r2SCAN shifted to the HSE06 gap with spin–orbit coupling predicts that CsNaPtF6 (P312) has a n(0) of 1.47, an electronic part of the relative permittivity (εel) of 2.18, a refractive index at a wavelength of 589 nm of 1.49, a birefringence Δn at long wavelengths of 0.003, a birefringence value (Δn) at λ = 589 nm of 0.004 and a νd of 54.
DFT (r2SCAN) gives IrNa3O8Sc3 (R-3m) a ΔEf of -2.64 eV/atom.
DFT (r2SCAN) predicts that AlCu5Si2 (Pbam) has a spectral position of the reflectivity minimum of 400 nm and a reflectance at the dip minimum of 46 %.
DFT (r2SCAN) gives Cu2Sn2Th (P4/nmm) an unscreened intraband plasma energy of 3.13 eV, a minimum unscreened ħω_p over polarizations of 1.72 eV, a lowest plasmon energy ħω_pl of 13.79 eV, a total solar absorptance of an opaque surface of 41 %, a visible light transmittance of a 10 nm film of 20 % and a hyperbolic bandwidth of 0.00 eV.
DFT (r2SCAN) predicts that P2ScTi2Zr (I4mm) has an avg. Bader vol. (Sc) of 11.2 Å³, an avg. Bader vol. (Zr) of 16.2 Å³, an avg. Bader vol. (Ti) of 12.5 Å³ and an avg. Bader vol. (P) of 23.4 Å³.
DFT (r2SCAN) predicts that Ti7Zn2In3 (Fmmm) has a ρλ along the worst axis of 41.4 ×10⁻¹⁶ Ω m².
DFT (r2SCAN) gives Na3B3O4(OH)4 (Cc) a ΔEf of -1.99 eV/atom.
r2SCAN+U predicts that F6NiTi (R-3) has a ΔE to next VB (same spin) of 0.00 eV.
DFT (r2SCAN) predicts that AuRuSc2 (P4/mmm) has a real part of the dielectric function at 633 nm of -2.6 and an imaginary part of the relative permittivity at 633 nm of 11.
DFT (r2SCAN) predicts that Ge2Y (Cmcm) has an interband part of Im ε(ω) at a photon energy of 0.5 eV of 52, an interband part of Im ε(ω) at a photon energy of 0.75 eV of 32, an interband part of Im ε(ω) at a photon energy of 1 eV of 20, an interband part of Im ε(ω) at a photon energy of 1.25 eV of 20, an interband part of Im ε(ω) at a photon energy of 1.5 eV of 19 and an interband part of Im ε(ω) at a photon energy of 2 eV of 13.
DFT (r2SCAN) predicts that Mg6Sn2Sr (P4/mmm) has a K0 of 41 GPa.
DFT (r2SCAN) predicts that AsPd6Sn2 (P-62m) has an unscreened intraband plasma energy of 4.26 eV, a lowest plasmon energy ħω_pl of 14.27 eV, a LSPR quality factor −ε′/ε″ (λ = 633 nm) of 0.26, a total solar absorptance of an opaque surface of 40 %, a visible light transmittance of a 10 nm film of 22 % and a hyperbolic bandwidth of 0.00 eV.
DFT (r2SCAN) gives HfPd2Ti (P4/mmm) a ⟨q_Bader⟩(Hf) of 1.45 e, a ⟨q_Bader⟩(Ti) of 1.16 e and a ⟨q_Bader⟩(Pd) of -1.30 e.
DFT (r2SCAN) gives BaPdPtSn (R3m) a theoretical electronic band gap of 0.00 eV.
DFT (r2SCAN) predicts that AlCoLa3 (C2/m) has a Co-site Vzz of -11.4 ×10²¹ V/m², a (Vxx − Vyy)/Vzz at the Co site of 0.54, a Co NQCC (absolute value) of 116 MHz, a max. NQR freq. (Co) of 24.0 MHz, an Al-site Vzz of 1.31 ×10²¹ V/m² and a (Vxx − Vyy)/Vzz at the Al site of 0.78.
DFT (r2SCAN) gives CuErS3Sr (Cmcm) an elastic modulus c11 of 147 GPa, an elastic modulus c12 of 39.6 GPa, an elastic modulus c13 of 26.3 GPa, an elastic modulus c22 of 95.9 GPa, an elastic modulus c23 of 34.3 GPa and an elastic modulus c33 of 123 GPa.
r2SCAN+rVV10 predicts that Sb3Se8V (R-3m) has a DOS at the Fermi level (SOC included) of 0.20 per eV per atom.
r2SCAN+rVV10 shifted to the HSE06 gap predicts that BaSe2Zn (P42/m) has a direct absorption onset at α = 1 μm⁻¹ of 3.04 eV, a theoretical energy difference ΔE (absorption onset minus band gap) of 0.18 eV, a direct absorption onset at α = 10 μm⁻¹ of 4.08 eV, an absorption coefficient at 589 nm from direct transitions of 0.00 per μm and a theoretical maximum power conversion efficiency of a 0.5 μm thick solar cell from direct absorption of 3.8 %.
DFT (r2SCAN) gives Ga4MgPd3Sr2 (P-4m2) a real part of the dielectric function at 633 nm of -14 and an imaginary part of the relative permittivity at 633 nm of 11.
DFT (r2SCAN) gives B2Fe5Hf2W (P4/mbm) a B-site Vzz of 0.09 ×10²¹ V/m², a (Vxx − Vyy)/Vzz at the B site of 0.06, a B NQCC (absolute value) of 0.088 MHz and a max. NQR freq. (B) of 0.044 MHz.
DFT (r2SCAN) gives TiRhGa2 (Cmcm) a DOS(EF) of 0.48 per eV per atom.
DFT (r2SCAN) predicts that Cu6Pd12Te (R-3) has an avg. Bader vol. (Pd) of 15.4 Å³, an avg. Bader vol. (Cu) of 11.5 Å³ and an avg. Bader vol. (Te) of 17.4 Å³.
hybrid DFT (HSE06) gives AgF8H2Tc (P-1) a theoretical electronic band gap of 1.72 eV.
r2SCAN shifted to the HSE06 gap predicts that Ag2BaF8 (I-4) has a direct absorption onset at α = 1 μm⁻¹ of 3.99 eV, a theoretical energy difference ΔE (absorption onset minus band gap) of 0.04 eV, a direct absorption onset at α = 10 μm⁻¹ of 4.17 eV, an absorption coefficient at 589 nm from direct transitions of 0.00 per μm and a theoretical maximum power conversion efficiency of a 0.5 μm thick solar cell from direct absorption of 0.0 %.
DFT (r2SCAN) predicts that Ag4AuIn (Cmmm) has a DOS at the Fermi level (SOC included) of 0.28 per eV per atom.
r2SCAN+U gives F5Fe2O2 (Imma) a shear modulus G of 24.1 GPa, a tensile modulus of 59.1 GPa, a negative ratio of transverse to axial strain of 0.22, a crystal density of 3.41 g/cm³, a bulk modulus of 16.7 GPa and an A^U of 5.3.
r2SCAN+rVV10 predicts that AsCa2OSbSr2 (I4mm) has a m* of holes parallel to the (001) plane of 0.29 m0 and a mh* (∥ c) of 14 m0.
DFT (r2SCAN) gives HfNi2Si2 (I4/mmm) a ΔEf of -0.77 eV/atom.
DFT (r2SCAN) gives GdSn4Ti6 (R-3m) an elastic modulus c11 of 185 GPa, an elastic modulus c12 of 52.9 GPa, an elastic modulus c13 of 50.3 GPa, an elastic modulus c33 of 232 GPa, an elastic modulus c44 of 41.4 GPa and an elastic modulus c14 of -12.9 GPa.
DFT (r2SCAN) gives modderite (cobalt arsenide) a magnetic transition temperature from mean-field theory (MFT) of 67 K, a Weiss constant θ of 67 K and a spin-wave bandwidth of 172 meV.
DFT (r2SCAN) predicts that AsBTa4 (P4/mcc) has a ΔEf of -0.49 eV/atom.
r2SCAN+U predicts that CuCrSbO6 (P42nm) has an antimony 5p occupation number per atom of 1.0, an occupied Sb 5p band centre relative to the VBM of -5.35 eV, an oxygen 2p occupation number per atom of 5.0 and an occupied O 2p band centre relative to the VBM of -3.25 eV.